Calculated properties

Crystal  Space group  Theory  Mean plasma frequency in r2SCAN [eV]
Bi3Te4  R-3m  r2SCAN, from the Fermi surface  4.25
rhombohedral InGe2Te4  R-3m  r2SCAN, from the Fermi surface  3.54
trigonal GeTe2  P-3m1  r2SCAN, from the Fermi surface  8.15
monoclinic SbTe4  P2_1/m  r2SCAN, from the Fermi surface  5.43